According to PBEsol ΔSCF on r2SCAN geometries, a Mo atom (bonded to 1 C at 1.96 Å, 1 O at 2.22 Å and 6 Mo at 2.58 to 3.31 Å; bonded to the added C; in the electrode's outer plane) at interstitial C (0.3 Å outside the electrode's outer plane) in a stack of amorphous SiO2 between Mo(110) electrodes with 1.8 more O per nm² (remark: atoms' shifts narrowly missed their lab check; one small model of the interface; the stack has a lower, rebuilt form) has a core-level Mo 3d binding-energy shift (relative to the same atom without the defect) of 0.25 eV, an initial-state part of the Mo 3d shift (relative to the same atom without the defect) of 0.19 eV and a final-state (screening) part of the Mo 3d shift (relative to the same atom without the defect) of 0.06 eV.
According to PBEsol ΔSCF on r2SCAN geometries, the (Se_S–F_S) defect complex in 2H-molybdenum disulfide (2H polytype, at the measured lattice, charge +1, atom: Mo with 1 F at 2.21 Å, 4 S at 2.38 to 2.39 Å and 1 Se at 2.51 Å, 2.2 Å from the defect) (remark: such values missed their lab check, which had only other elements) has a core-level Mo 3d binding-energy shift (relative to the perfect crystal) of 0.58 eV.